Within EAM (force field), the Au-Ag compound Au5Ag (space group Cmmm) (uniaxial strain ε = -0.5% along [010]) is found to have a lowest ω_opt(Γ) (< 0 if imaginary) of 72.05 cm-1.
Within r²SCAN+D3(BJ)-ATM+SOC, BiAu3La3SbPH3 (space group R3) is found to have a V/N of 20.0 A^3/atom.
Nb2C (space group P-3m1) was studied in r²SCAN, where its a equals 3.134 Å, its unit-cell edge length c equals 4.980 Å, its mass density equals 7.755 g/cm3, its mean distance to the closest neighbouring atom equals 2.198 Å and its mean Nb–neighbor distance (3 nearest neighbors) equals 2.198 Å. In experiments on it, a = 3.128, c = 4.974 Å (Mo2C type, pseudohexagonal) and the density is 7.86 g/cm³ (Mo2C type, pycnometer).
Within HSE, Mg2Ge3S3Se2 (space group R-3m) is found to have a V/N of 20.2 A^3/atom.
the Ir-In-Sn compound Ir2InSn (space group P4/mmm) was studied in r²SCAN, where its mass density equals 15.17 g/cm3, its mean distance to the closest neighbouring atom equals 2.823 Å, its a equals 4.302 Å, its unit-cell edge length c equals 3.656 Å and its average distance from the Ir site to its 12 nearest neighbors equals 2.896 Å.
gallium monosulfide (GaS) (space group R-3m) (uniaxial [11-20] strain of -3%, laterally clamped) was studied in HSE06+BSE, where its n(589 nm) with excitonic effects equals 2.780. In the lab, unstrained GaS (P63/mmc) shows a refractive index of 2.715 (at 633 nm).
PbSiGe6 (space group I-4) (+3% biaxial (001) strain at constant perpendicular cell length) was studied in PET-OMAD-S (machine-learned potential), where its E_strain equals 16.55 meV atom⁻¹ and its mean biaxial stress (tension positive) equals 3.420 GPa.
manganese tin arsenide (Mn3SnAs) (space group P-4m2) was studied in GGA-PBEsol, where its net magnetic moment μ equals 0.00 μB/atom.
the Nb-Mo-Pd compound NbMo3Pd8 (space group C2/m) was studied in HSE, where its calculated band gap equals 0.00 eV.
Within HSE12, titanium carbide (Ti6C) (space group Cmmm) is found to have a mean density of states in a window of roughly ±0.2 eV centred on EF of 0.384 states/eV per atom.
Within PET-MAD-S 1.6 (machine-learned potential), rubidium silver selenide (RbAg3Se2) (space group P-3m1) is found to have an arithmetic mean of the Voigt and Reuss shear moduli of 8.72 GPa, a Hill-averaged Young's modulus of 22.07 GPa, a single-crystal elastic constant C11 of 32.37 GPa, a single-crystal elastic constant C12 of 12.74 GPa, a single-crystal elastic constant C13 of 11.23 GPa and a single-crystal elastic constant C33 of 15.92 GPa.
Within TASK, AlMgNS (space group P4/mmm) is found to have a calculated band gap of 1.79 eV.
vanadium titanium carbide (V3TiC4) (space group Cmmm) was studied in MACE-MPA-0 (machine-learned potential), where its lowest ω_opt(Γ) (< 0 if imaginary) equals 157.8 cm-1.
Within GGA-PBEsol, lead cadmium tin selenide (PbCdSn2Se4) (space group P2/m) ((001) in-plane biaxial strain of +1.6%) is found to have a V/N of 26.2 A^3/atom.
SrLiNaSiO4 (space group I-4) was studied in HISS, where its mh* (harmonic average over directions) equals 5.872 m₀, its arithmetic mean of the Voigt and Reuss shear moduli equals 49.89 GPa, its Hill-averaged Young's modulus equals 127.1 GPa, its highest zone-center phonon frequency of the computed cell equals 907.0 cm-1, its formation energy referenced to the I-42m phases of Li2SrSiO4 and Na2SrSiO4 equals -13.44 meV atom⁻¹ and its ν (Hill average) equals 0.274.
Cr2TaSiC4 (space group P3m1) (at 4.5 GPa) was studied in TPSS, where its net magnetic moment μ equals 0.41 μB/atom.